At the r2SCAN+rVV10 level, lone tin adatom on suspended monolayer 1H-MoTe2 with one oxygen dopant replacing an Te atom of the upper face (at its adsorption site for approach from above, sheet supercell of 63 atoms) shows a highest occupied molecular orbital (HOMO) energy with respect to the vacuum on the atom's side of the sheet of -4.17 eV and a LUMO energy referenced to vacuum at the atom-bearing face of -3.83 eV.